DFT results

* Si(001)-(2×1):H surface, apart from the reacting sites, reaction Al(CH3)3(g) → Al(CH3)2* + CH3* (dissociative adsorption) at neighbouring atoms of two dimers in one row (bare Si and bare Si), in-plane supercell area 2.36 nm²: r2SCAN+rVV10 zero-point correction to the reaction energy (from the separated reactants to the product) 0.06 eV